DFT results

| compound | symmetry | case | functional | remark | result |
|---|---|---|---|---|---|
| Mg<sub>2</sub>CaAsP | P-3m1 | superlattice with a 2 + 2 repeat | PET-MAD-S 1.6 (machine-learned potential) | - | compression modulus 54 GPa |
| Na2CaSnBr6 | R3 | - | DFT-r2SCAN | - | lowest Γ-point phonon frequency excluding acoustic modes (imaginary reported as negative) 48.92 1/cm; average ε<sub>∞</sub> 3.461; static refractive index n(0) averaged over directions 1.860; birefringence (n<sub>e</sub> − n<sub>o</sub>) 0.003 |
| YVS4 | I41/amd | - | PET-OMAD-S (machine-learned potential) | - | elastic stiffness constant C<sub>44</sub> 19.53 GPa; Hill-averaged Poisson ratio 0.361; longitudinal wave speed c<sub>L</sub> in a polycrystal 5.044 km s⁻¹; transverse wave speed c<sub>T</sub> in a polycrystalline solid 2.349 km s⁻¹; θ<sub>D</sub> from elastic constants 275.6 K |
| ordered Sn<sub>0.75</sub>Ge<sub>0.25</sub>S<sub>0.5</sub>Se<sub>1.5</sub> | P3m1 | (0001) biaxial strain, ε<sub>∥</sub> = +1.6%, ε<sub>⊥</sub> = 0 | MACE-MPA-0+D3(BJ) (machine-learned potential) | - | strain energy 4.839 meV per atom; average in-plane stress (tensile positive) 1.936 GPa |
| ordered NaSbS<sub>0.5</sub>TeSe<sub>0.5</sub> | P1 | - | PET-OMAD-S (machine-learned potential) | without LO-TO splitting | highest optical phonon frequency at Γ 293 1/cm |
| LaH<sub>2</sub>Br | R-3m | at p = 4.5 GPa | DFT (LDA) | without LO-TO splitting | highest optical phonon frequency at Γ 1201 1/cm |
| η-Sn<sub>4</sub>Au | Ccce | under biaxial strain of +1.6% in the (010) plane | AM05 | - | DOS near E<sub>F</sub> (about ±0.2 eV) 0.438 states/eV per atom; strain energy 3.304 meV per atom; average in-plane stress (tensile positive) 1.155 GPa |
| Mo<sub>3</sub>TaTi<sub>2</sub> | Cmmm | - | revTPSS | doubtful: it includes the strain energy of another functional's geometry | E<sub>f</sub> -0.1 eV atom⁻¹ |
| TiHfWO<sub>6</sub> | P312 | - | DFT (LDA) | - | net magnetic moment μ 0.1 μB per atom |
| PtPdSe4 | P21/c | +4.5% biaxial strain in the (001) plane, other dimensions held | DFT-HSE06 | - | calculated bandgap 0.7 eV |
| Ag<sub>2</sub>KSbSe<sub>3</sub>S | Cm | - | DFT-PBEsol | - | G<sub>H</sub> 8.63 GPa; Hill Young's modulus E<sub>H</sub> 23.34 GPa; Hill-averaged Poisson ratio 0.352; longitudinal wave speed c<sub>L</sub> in a polycrystal 2.759 km s⁻¹; transverse wave speed c<sub>T</sub> in a polycrystalline solid 1.317 km s⁻¹ |
| HfCd<sub>6</sub>O<sub>8</sub> | Fm-3m | - | DFT (LDA) | - | volume 13 Å3/atom |